First-principles data

compound & system & functional & remark & log10 of the forward rate constant in s⁻¹ (200 °C) & log10 of the forward rate constant in s⁻¹ (300 °C) & log10 of the forward rate constant in s⁻¹ (400 °C) & log10 of the backward rate constant in s⁻¹ (300 °C, per site at unit coverages) \\
\hline
elementary step *CH$_{3}$CH$_{2}$I → *C$_{2}$H$_{5}$ + *I on Rh(111) in the presence of 1.9 adsorbed MeCp per nm² & 1.57 nm² surface supercell & harmonic transition-state theory on rev-vdW-DF2 & this method missed its lab check on clean surfaces' barriers & 9.7 & 10.3 & 10.7 & -1.1 \\